[DFT-PBEsol] AgCu2AlO4 (I-42m): volume = 11 Å³ per atom